With HSE06, we obtain for Si₅C₂Ge₃ (Cm, No. 8) a volume of 16.0 Å³ per atom.
With r2SCAN+D3(BJ), we obtain for Hf₂PtS₅Se (P3m1, No. 156) (+1% uniaxial deformation along [11̄00]) a volume of 21.6 Å³ per atom.